DFT results

LDA on r2SCAN+rVV10 geometries predicts that polar orthorhombic Pca2₁ HfO2 with Al on an Hf site paired with a vacant O site at the 180° domain wall on (100) (with the tetragonal pattern kept and the polar layers in register, charge +1, defect at (0, 0, 0) and (0.25, -0.25, -0.25) of the non-polar parent's cell, 3-fold O site, one defect per 51 Å² of wall, wall moving with oxygen staying in its cation tetrahedron) (remark: not checked against measurements; the wall slides freely from some places; the fixed cell favours places midway through a step; depends on the cell's width; uncorrected for its images' field, which can attract the wall) has an E_a for domain-wall motion past the defect (overall, easy direction) of 0.701 eV and an overall activation energy for the domain wall to cross the defect, harder direction of 0.999 eV.